monoclinic Li2BaP2O7 (C2/c) by r2SCAN meta-GGA → nearest neighbours (P–O) 1.52 Å, nearest neighbours (Li–O) 1.94 Å, nearest neighbours (Ba–O) 2.69 Å
monoclinic KBiP4O12 (P2_1) by r2SCAN meta-GGA → nearest neighbours (P–O) 1.48 Å, nearest neighbours (Bi–O) 2.37 Å, nearest neighbours (K–O) 2.74 Å
BaCaAg3 (Cmcm) by r2SCAN meta-GGA → nearest neighbours (Ag–Ag) 2.80 Å, nearest neighbours (Ca–Ag) 3.13 Å, nearest neighbours (Ba–Ag) 3.48 Å
La2Au4ZnGe3 (P-4m2) by r2SCAN meta-GGA → nearest neighbours (Au–Ge) 2.51 Å, nearest neighbours (Au–Zn) 2.60 Å, nearest neighbours (La–Ge) 3.33 Å
monoclinic GdSBr (P2_1/c) by r2SCAN+rVV10 → nearest neighbours (Gd–S) 2.74 Å, nearest neighbours (Gd–Br) 2.94 Å
BaZn2AlGe (Imm2) by r2SCAN meta-GGA → nearest neighbours (Zn–Zn) 2.58 Å, nearest neighbours (Zn–Al) 2.64 Å, nearest neighbours (Al–Ge) 2.66 Å, nearest neighbours (Ba–Ge) 3.37 Å
tetragonal CaNi4GeP2 (P4/mmm) by r2SCAN meta-GGA → nearest neighbours (Ni–P) 2.24 Å, nearest neighbours (Ni–Ge) 2.37 Å, nearest neighbours (Ca–P) 2.99 Å
Cs2RbUBr8 (P2/m) by r2SCAN+rVV10 → nearest neighbours (U–Br) 2.67 Å, nearest neighbours (Cs–Br) 3.41 Å, nearest neighbours (Rb–Br) 3.56 Å
La6Ru2Sn (C2/m) by r2SCAN meta-GGA → nearest neighbours (La–Ru) 2.45 Å, nearest neighbours (La–Sn) 3.47 Å
monoclinic Na4SnGe2S6 (C2) by r2SCAN meta-GGA → nearest neighbours (Ge–S) 2.21 Å, nearest neighbours (Sn–S) 2.73 Å, nearest neighbours (Na–S) 2.86 Å
InTaO4 (C2/m) by r2SCAN meta-GGA → nearest neighbours (Ta–O) 1.81 Å, nearest neighbours (In–O) 2.06 Å
monoclinic Cs2Np2VSe6 (C2/m) by r2SCAN+rVV10 → nearest neighbours (V–Se) 2.69 Å, nearest neighbours (Np–Se) 2.83 Å, nearest neighbours (Cs–Se) 3.56 Å
triclinic C13H11Br2NO3S2 (P-1) by r2SCAN+rVV10 → nearest neighbours (C–S) 1.64 Å, nearest neighbours (C–Br) 1.89 Å
Cs2KTlF6 (C2/m) by r2SCAN meta-GGA → nearest neighbours (Tl–F) 2.17 Å, nearest neighbours (K–F) 2.54 Å, nearest neighbours (Cs–F) 3.11 Å
cubic PuNi4Cd (F-43m) by r2SCAN meta-GGA → nearest neighbours (Ni–Ni) 2.45 Å, nearest neighbours (Ni–Cd) 2.90 Å, nearest neighbours (Pu–Ni) 2.91 Å
tetragonal Y2Cu3AgGe4 (P-4m2) by r2SCAN meta-GGA → nearest neighbours (Cu–Ge) 2.33 Å, nearest neighbours (Ag–Ge) 2.54 Å, nearest neighbours (Y–Ge) 3.12 Å
tetragonal CaPt3As (I4mm) by r2SCAN meta-GGA → nearest neighbours (Pt–As) 2.32 Å, nearest neighbours (Ca–Pt) 3.00 Å
trigonal CaMgNi2Ge2 (P-3m1) by r2SCAN meta-GGA → nearest neighbours (Ni–Ge) 2.43 Å, nearest neighbours (Mg–Ni) 2.60 Å, nearest neighbours (Ca–Ge) 3.11 Å
rhombohedral K2CdSnCl6 (R3) by r2SCAN+rVV10 → nearest neighbours (Cd–Cl) 2.60 Å, nearest neighbours (Sn–Cl) 2.78 Å, nearest neighbours (K–Cl) 3.09 Å
Mg3HfIr4 (P4/mmm) by r2SCAN meta-GGA → nearest neighbours (Mg–Ir) 2.70 Å, nearest neighbours (Hf–Ir) 2.73 Å
trigonal AgUI6 (P-31m) by r2SCAN+rVV10 → nearest neighbours (U–I) 2.93 Å, nearest neighbours (Ag–I) 3.00 Å
rhombohedral CaLa2Y4 (R-3m) by r2SCAN meta-GGA → nearest neighbours (Y–Y) 3.59 Å, nearest neighbours (La–Y) 3.62 Å, nearest neighbours (Ca–Ca) 3.70 Å
tetragonal UAu2Si2 (I4/mmm) by r2SCAN meta-GGA → nearest neighbours (Si–Si) 2.32 Å, nearest neighbours (Au–Si) 2.56 Å, nearest neighbours (U–Si) 3.22 Å
CuUCl6 (C2/m) by r2SCAN+U+rVV10 → nearest neighbours (Cu–Cl) 2.47 Å, nearest neighbours (U–Cl) 2.51 Å
orthorhombic C4H9NO3 (P2_12_12_1) by r2SCAN+rVV10 → nearest neighbours (H–O) 0.99 Å, nearest neighbours (H–N) 1.03 Å, nearest neighbours (C–H) 1.09 Å, nearest neighbours (C–O) 1.25 Å
monoclinic Li2P3 (C2/m) by r2SCAN meta-GGA → nearest neighbours (P–P) 2.19 Å, nearest neighbours (Li–P) 2.53 Å
trigonal K3Li2PbF9 (P-3m1) by r2SCAN meta-GGA → nearest neighbours (Li–F) 1.88 Å, nearest neighbours (Pb–F) 2.07 Å, nearest neighbours (K–F) 2.64 Å
orthorhombic La2Rh2Pd (Immm) by r2SCAN meta-GGA → nearest neighbours (Rh–Pd) 2.75 Å, nearest neighbours (La–Rh) 2.82 Å
Y3Mg2RhIr2In (Amm2) by r2SCAN meta-GGA → nearest neighbours (Mg–Rh) 2.69 Å, nearest neighbours (Rh–In) 2.71 Å, nearest neighbours (Mg–Ir) 2.80 Å, nearest neighbours (Y–Ir) 2.98 Å
KPrCr2O8 (P-3m1) by r2SCAN meta-GGA → nearest neighbours (Cr–O) 1.59 Å, nearest neighbours (Pr–O) 2.37 Å, nearest neighbours (K–O) 2.88 Å
cubic Cs2SrHgF6 (Fm-3m) by r2SCAN meta-GGA → nearest neighbours (Hg–F) 2.30 Å, nearest neighbours (Sr–F) 2.37 Å, nearest neighbours (Cs–F) 3.30 Å
cubic Li2AgSn (F-43m) by r2SCAN meta-GGA → nearest neighbours (Li–Ag) 2.83 Å, nearest neighbours (Li–Li) 2.83 Å, nearest neighbours (Li–Sn) 2.83 Å